{"compound": "gas-phase addition MoO2(acac)2 + NH3 → MoO(acac)2(NH2)(OH)", "system": "acac: acetylacetonate", "method": "transition-state theory with Eckart tunneling on PW6B95-D3(BJ)//ωB97X-D3(BJ)", "remark": "not checked against measurements; may be far slower at low pressure", "log₁₀ of the rate coefficient in cm³ molecule⁻¹ s⁻¹ at 100 °C in the high-pressure limit": -33.1, "log₁₀ of the rate coefficient in cm³ molecule⁻¹ s⁻¹ at 200 °C in the high-pressure limit": -29.2, "log₁₀ of the rate coefficient in cm³ molecule⁻¹ s⁻¹ at 300 °C in the high-pressure limit": -26.6, "log₁₀ of the rate coefficient in cm³ molecule⁻¹ s⁻¹ at 400 °C in the high-pressure limit": -24.7}
{"compound": "vacuum-separated ZrO2 (111) slab containing 5 cation planes and constructed from the non-centrosymmetric orthorhombic structure (space group Pca2_1)", "system": "polar axis c, with 1 × (O²⁻ added on the positive face and O²⁻ taken off on the negative face) per 46 Å² cell", "method": "r²SCAN on r²SCAN+rVV10 geometries", "remark": "not checked against measurements; includes the effect of the field from its faces' net charge", "surface excess energy per unit area relative to the parent crystal, averaged over both sides [J/m^2]": 1.343, "excess energy over the monoclinic bulk crystal (space group P21/c) [meV per cation]": 433.6, "energy change relative to the bare film per pair of surface charges added (negative = favorable) [eV]": -0.031}
{"compound": "hexagonal TaN", "space_group": "P-6m2", "system": "WC-type structure, under a constant hydrostatic tension of 2 GPa, in tension along [0001], other stresses relaxed, stress and strain counted from the hydrostatic state", "method": "PBEsol", "true tensile stress at 15% strain [GPa]": 83.8}
{"compound": "D022 TaNi3", "space_group": "I4/mmm", "system": "(001) top surface, current along [100], single crystal with fully diffuse surfaces", "method": "r²SCAN + a Boltzmann size-effect model", "remark": "not checked against measurements; its bulk resistivity comes from a calculation that missed its lab check", "ρ_film (5 nm, 295 K) [μΩ-cm]": 18.4, "ρ_film (10 nm, 295 K) [μΩ-cm]": 14.0, "ρ_film (20 nm, 295 K) [μΩ-cm]": 11.5}
{"compound": "bare W(110)", "system": "reaction aniline → NHPh* + H* (dissociative adsorption), 1.13 nm² cell", "method": "rev-vdW-DF2//r²SCAN+rVV10", "remark": "r2SCAN+rVV10 missed its lab check on barriers", "activation energy from the adsorbed state [eV]": 0.89, "apparent activation energy (TS relative to the separated reactants) [eV]": -2.31, "reverse activation energy [eV]": 1.00}
{"compound": "B2 NiAl", "system": "r2SCAN structure", "method": "LAK + Boltzmann transport with a constant relaxation time", "remark": "the same calculation in r2SCAN missed its lab check on Hall coefficients for a constant mean free path", "295 K ordinary Hall coeff. (low field, − for electrons, + for holes) [×10⁻¹⁰ m³/C]": 0.425}
{"compound": "a-InGaZnO4 at a low density of 5.24 g/cm³", "system": "Ga atom (bonded to 4 O; 3.39 Å from the defect) at interstitial H (charge -1; as H on metal; nearest metals Ga at 1.6 Å, Zn at 2.4 Å, Zn at 2.4 Å, Zn at 2.8 Å and In at 3.0 Å)", "method": "r²SCAN", "remark": "not checked against measurements; a learned potential made the glass; usually not the lowest form at this charge; without the cell's charged background, about 0.2 eV higher per unit of positive charge; with the core hole its sign may differ", "initial-state Ga 1s core-level shift (CLS) from the mean Ga binding energy in the defect-free film [eV]": 0.14, "initial-state chemical shift of the Ga 1s XPS binding energy from the same atom's defect-free value [eV]": -0.04}
{"compound": "gas-phase reaction Rh(MeCp)(chd) + H2 → RhH(chd) + MeCpH", "system": "chd: 1,3-cyclohexadiene", "method": "transition-state theory on PBE0-D3(BJ)", "remark": "not checked against measurements; the saddle lies below the separated products; oxidative addition wasn't searched", "log10 of the pseudo-first-order rate coefficient (s⁻¹) at 200 °C under 100 Pa of the co-reactant": -15.0, "log10 of the pseudo-first-order rate coefficient (s⁻¹) at 300 °C under 100 Pa of the co-reactant": -10.5, "log10 of the pseudo-first-order rate coefficient (s⁻¹) at 400 °C under 100 Pa of the co-reactant": -8.1}
{"compound": "c-Si", "system": "(N(i) + C(Si)) complex, in its lowest form at each charge", "method": "DD-r²SCAN", "defect relaxation volume for q = 0 [Å^3]": -20.2, "minimum dE_f/dε over defect orientations for biaxial tensile strain in the (001) plane, charge state 0 [meV/%]": 64, "upper bound over defect orientations of the formation energy change per unit tensile biaxial strain in the (001) plane, defect charge 0 [meV/%]": 344, "strain derivative of the defect formation energy for uniaxial stress along [110] (tensile strain positive), charge state 0, minimum over defect orientations [meV/%]": 14, "strain derivative of the defect formation energy for uniaxial stress along [110] (tensile strain positive), charge state 0, maximum over defect orientations [meV/%]": 225}
{"compound": "gas-phase DEA reaction MnI(CO)3 + e⁻ → Mn(CO)3⁻ + I", "method": "PBE0-D3(BJ)//ωB97X-D3(BJ)", "remark": "not checked against measurements; the double hybrid and the other functionals disagree; a ground state's spin is unsure", "0 K thermochemical threshold energy [eV]": 1.36}
{"compound": "one Li atom on free-standing pristine monolayer 1H-MoS2, at 2% biaxial tension", "system": "where it lands, in a periodic sheet of 81 atoms", "method": "r²SCAN+rVV10", "remark": "the spin state depends on the k-mesh", "HOMO energy relative to the vacuum level on the atom's side [eV]": -4.34, "bottom empty electronic level, measured from the vacuum level on the side where the atom sits [eV]": -4.26}
{"compound": "wurtzite GaN", "space_group": "P63mc", "system": "Ge on Ga's site next to interstitial H, net spin 0 μB at charge +2 and 1 μB at charge +1, in a metastable form at charge +2", "method": "DD-r²SCAN", "remark": "one charge is never the lowest (negative U); the pair isn't bound at some charges; from an extrapolated curve; such values missed their lab check", "structural relaxation energy of the q = +1 state from the atomic positions of the q = +2 state [eV]": 1.91, "Huang–Rhys S of the final charge state +1 after a vertical transition at the geometry of charge state +2": 61}
{"compound": "gas-phase ion-pair formation e⁻ + MgCp(NHMe) → MgCp⁻ + NHMe⁺ (rearranged) + e⁻", "method": "B2GP-PLYP-D3(BJ)//ωB97X-D3(BJ)", "remark": "not checked against measurements", "0 K thermochemical threshold energy [eV]": 8.16}
{"compound": "the reaction SiBrCH3* → SiCH3* + Br* on Si-terminated TaSi2(10-12)", "method": "harmonic transition-state theory on optB88-vdW//rev-vdW-DF2", "remark": "the same calculation in rev-vdW-DF2 missed its lab check on barriers", "log10(kf/s⁻¹) at 200 °C": 10.7, "log10(kf/s⁻¹) at 300 °C": 11.0, "log10(kf/s⁻¹) at 400 °C": 11.3, "common logarithm of the rate constant of the back reaction in s⁻¹ per site, at 300 °C and unit coverages": 5.2}
{"compound": "SiH4 on anatase TiO2(101) after fluorination to 5.2 terminal and 5.2 bridging F per nm²", "system": "coverage 0.86 per nm², intact", "method": "RPBE-D3//r²SCAN+rVV10", "remark": "not checked against measurements", "adsorption energy (negative if bound) [eV]": -0.20}
{"compound": "ionizing collision of an electron with a free CoBr3 molecule producing CoBr2 + Br⁺ + 2e", "method": "ωB97M-V//ωB97X-D3(BJ)", "remark": "not checked against measurements", "0 K thermochemical threshold energy [eV]": 12.73}
{"compound": "amorphous SiO2 with 4.1 OH per nm²", "system": "reaction O-H* + TiI4 → O-TiI3* + HI, 1.45 nm² cell", "method": "r²SCAN+rVV10", "remark": "this method missed its lab check on barriers; a lower path may exist; one patch of a glass that a learned potential made; the slab has a lower form", "activation barrier from the adsorbed state [eV]": 0.43, "apparent barrier (transition state vs. separated reactants) [eV]": -0.35}
{"compound": "hydroxylated hexagonal La2O3(0001), with 10.0 OH per nm²", "system": "band of the O-H stretch of weakly hydrogen-bonded OH bonded to three La (one mode per cell), 1.2 nm² cell", "method": "r²SCAN+rVV10", "remark": "such values missed their lab check in r2SCAN+rVV10; one of several forms of this termination; rough for a hydrogen-bonded group", "Morse-corrected vibrational frequency [cm-1]": 3527}
{"compound": "reactant complex of the gas-phase abstraction Ir(acac)(CO)2 + OH → Ir(CH3C(O)CHC(CH2)O)(CO)2 + H2O", "system": "doublet; acac: acetylacetonate", "method": "ωB97M-V//ωB97X-D3(BJ)", "remark": "not checked against measurements", "enthalpy at 298 K with respect to the infinitely separated reactants [kJ/mol]": -103.7}
{"compound": "hydrogen-passivated germanium (001) surface with 2×1 periodicity", "system": "reaction H* + H* → H2(g) (recombinative desorption; both atoms leave one Ge atom) with both atoms from the first of two neighbouring top atoms that aren't dimerised (GeH-H and SnH-H), 2.56 nm² cell", "method": "transition-state theory on RPBE//r²SCAN+rVV10", "remark": "r2SCAN+rVV10 missed its lab check on barriers", "lg(k/s⁻¹) at 300 °C": 0.7, "lg(k/s⁻¹) at 400 °C": 2.6, "lg(k/s⁻¹) at 500 °C": 4.1}
{"compound": "wurtzite InN", "system": "Mg(In) defect, charge -1", "method": "r²SCAN + T-matrix", "remark": "not checked against measurements; the defect's scattering is probably a little low; a weak resonance can come from the cell's size", "resonant frequency of phonon–defect scattering [THz]": 5.0}
{"compound": "polar orthorhombic (Pca21) Hf0.5Zr0.5O2 with Bi on 12.5% of the cation sites and compensating vacancies on 3.12% of the O sites", "system": "stress-free, one quasi-random Hf14Zr14Bi4O62 cell", "method": "PBEsol", "remark": "not checked against measurements", "lattice constant a [Å]": 5.317, "b-axis length [Å]": 5.090, "cell length c [Å]": 5.114}
{"compound": "4H-SiC", "space_group": "P6_3mc", "system": "(O(i) + B(C)) complex, 4H polytype, charge 0, spin 1/2, on the hexagonal site of C, about Cs symmetry, nucleus: C with 4 Si at 1.86 to 1.90 Å, 3.0 Å from the atom with the most spin, mean of 2 alike", "method": "HSE06", "remark": "this charge is never the stable one", "isotropic ¹³C hyperfine coupling constant [MHz]": 18.0, "axial component b of the carbon-13 hyperfine tensor (A∥ = a + 2b) [MHz]": 3.32, "integrated spin magnetization in the atom's Voronoi volume [electrons]": 0.032, "l = 0 projected spin population in the atom's PAW sphere [electrons]": 0.003, "atomic p spin population ρp (PAW sphere) [electrons]": 0.017}
{"compound": "Al", "space_group": "Fm-3m", "system": "cleavage through a sheet of Cd on Al sites in the (111) plane, 3.63 Cd per nm² or 1 per 4 primitive cells of the plane, neutral cell, cut between atomic planes 2.30 Å apart", "method": "RPBE on rescaled r²SCAN geometries", "remark": "not checked against measurements", "change in rigid work of separation per Cd atom relative to the pure crystal [eV]": -0.50, "peak cohesive stress in unrelaxed cleavage, approximated by the stress at r2SCAN's peak-stress opening [GPa]": 8.84, "relative change in peak traction compared with the pure crystal, estimated at the r2SCAN peak opening [%]": -18.2}